## cubic Ga₃AlP₄ (space group P4̄3m, no. 215), Re_Al defect, ordered alloy
HSE06 results
Re–P nearest-neighbour bond length for charge -1: 2.29 angstrom
Re dopant offset from the lattice site at q = -1: 0.11 angstrom